DFT results

According to DFT-LDA, In substituting for Mg in chalcopyrite MgSiP2 [I-42d] (1 in 10) (remark: doubtful: it includes the strain energy of another functional's geometry) has a ΔE_sub of 1.62 eV.
At the r²SCAN level, CaN6 [Fddd] shows a volume of 13.2 Å³ per atom.
At the r2SCAN+rVV10 level, Cd3S2Se2Te2Zn3 [Cm] shows a volume of 26.0 Å³ per atom.
According to r²SCAN, substitutional platinum on the iridium site in Al2Co5Ir [Amm2] (substituted fraction x = 1/4) (remark: doubtful: the cells may differ in a second way, such as a distortion that only some of them made, so their differences needn't come from the stated change) has an a of 4.202 angstrom, a unit-cell parameter b of 5.068 angstrom, a c-axis lattice parameter of 9.050 angstrom, a mean dopant-site bond length (CN = 12) of 2.605 angstrom and a ΔV/V (per-atom volumes) of 0.987 %.
According to DFT-LDA, CoNi2 [Immm] has a total magnetic moment per atom of 0.94 μB per atom.
At the r2SCAN+SOC level, Zr3TiAs4 [P3m1] shows an average DOS within approximately ±0.4 eV of the Fermi level of 0.399 states/eV per atom.
According to GGA-PBEsol, NbRb2Se8TaTl4 [P-42m] (remark: doubtful) has an effective mass of electrons of 1.32 m_0.
According to HSE, the (010) surface of Mo2C [Pnnm] (13.0 Å film) has an E_vac − E_F of 3.64 eV. Experiment gives Mo2C (phase not stated) a work function of 4.74 eV.
According to optB86b-vdW, BiMg8 (110) [I4/mmm] (13.7-Å-thick slab) (remark: doubtful: it includes the strain energy of another functional's geometry) has a surface energy of 0.82 J/m^2.
At the GGA-PBEsol level, the (101) surface of CrPt [P4/mmm] (8.7 Å film) (remark: not the ground state; doubtful) shows a slab thickness between the outermost nuclei of 6.515 angstrom.
According to HSE, a neutral vacancy on the zinc sublattice (site 2 of 3) in Ag6SnZn6 [C2/m] (26-site supercell) has an average DOS within approximately ±0.4 eV of the Fermi level of 0.254 states/eV per atom.
According to HSE12, AlTaTi (10-10) [P6_3/mmc] (3.9-Å-thick slab) has a calculated band gap of 0.00 eV.